AlN$_{2}$Sc (P3m1), biaxial ε$_{∥}$ = -0.8%, (0001) plane; HSE06+BSE; n$_{BSE}$(589 nm): 2.499
LuAl2N3 (Imm2); HSE06+BSE; n$_{BSE}$(589 nm): 2.407
Al$_{2}$GeMgN$_{4}$ (I$\bar{4}$2m); HSE06+BSE; n$_{BSE}$(589 nm): 2.182
LuTaO4 (Cmcm), on the lattice of LuVO4; HSE06+BSE; n$_{BSE}$(589 nm): 2.013
AlGaMgSSeTe$_{2}$ (P1); G0W0+BSE; n$_{BSE}$(589 nm): 2.708
ordered Rb₀.₅K₀.₅Br (Fm3̄m), on the lattice of RbKCl2; HSE06+BSE; n$_{BSE}$(589 nm): 1.915
MgO$_{6}$Zn$_{5}$ (P$\bar{3}$m1); HSE06+BSE; n$_{BSE}$(589 nm): 2.099
zinc-blende gallium(III) nitride, biaxial ε$_{∥}$ = -3%, (110) plane; HSE06+BSE; n$_{BSE}$(589 nm): 2.476; vs measured: unstrained GaN (zincblende, F-43m): refractive index = 2.5 (at 413 nm)
orthorhombic zinc silicon nitride (Pna2$_{1}$), biaxial ε$_{∥}$ = -0.5%, (001) plane; HSE06+BSE; n$_{BSE}$(589 nm): 2.291; vs measured: ZnSiN2 (Pna21): refractive index = 2.18 (film, at 676.4 nm, in the basal plane, TM guided mode, assumed to be n_y)
CdHfIn$_{2}$O$_{6}$ (R3), keeping the CdIn$_{2}$GeO$_{6}$ lattice; HSE06+BSE; n$_{BSE}$(589 nm): 2.095
Ba$_{2}$Br$_{6}$KNa (R3), biaxial ε$_{∥}$ = +1.5%, (0001) plane; G0W0+BSE; n$_{BSE}$(589 nm): 1.739
rhombohedral BTO, uniaxial [1$\bar{1}$00] strain of -2.4%, laterally clamped; HSE06+BSE; n$_{BSE}$(589 nm): 2.489; vs measured: unstrained BaTiO3 (cubic): refractive index = 2.42 (at 633 nm, above Curie temperature)
O$_{4}$Ra$_{3}$Sr (Cmmm); HSE06+BSE; n$_{BSE}$(589 nm): 2.104
AlGaLi$_{2}$S$_{3}$Se (P1); HSE06+BSE; n$_{BSE}$(589 nm): 2.441
Mg$_{3}$O$_{4}$Zn (C2/m), biaxial ε$_{∥}$ = +0.8%, (010) plane; HSE06+BSE; n$_{BSE}$(589 nm): 1.916
RbS$_{4}$TlY$_{2}$ (P$\bar{6}$m2); HSE06+BSE; n$_{BSE}$(589 nm): 2.637
rhombohedral aluminium carbide; HSE06+BSE; n$_{BSE}$(589 nm): 2.875; vs measured: refractive index = 2.7 (hexagonal, at 589 nm)
CdSiN2 (I-42d); HSE06+BSE; n$_{BSE}$(589 nm): 2.377
AsBa$_{2}$LuO$_{6}$ (Fm$\bar{3}$m); HSE06+BSE; n$_{BSE}$(589 nm): 2.133
Ca$_{5}$O$_{6}$Sr (C2/m); HSE06+BSE; n$_{BSE}$(589 nm): 1.925
AlN (aluminum nitride) (Fm$\bar{3}$m), P = 15 GPa; HSE06+BSE; n$_{BSE}$(589 nm): 2.341; vs measured: AlN (P63mc) at ambient pressure: refractive index = 2.15 (infrared)
AlB2N3 (Cm), +1% biaxial strain in the (001) plane; HSE06+BSE; n$_{BSE}$(589 nm): 2.333
LiNaRb$_{2}$S$_{2}$ (P$\bar{4}$m2); G0W0+BSE; n$_{BSE}$(589 nm): 1.982
GeO$_{4}$Sn (I$\bar{4}$m2), biaxially strained by -2.4% in the (001) plane, cell otherwise fixed; G0W0+BSE; n$_{BSE}$(589 nm): 1.883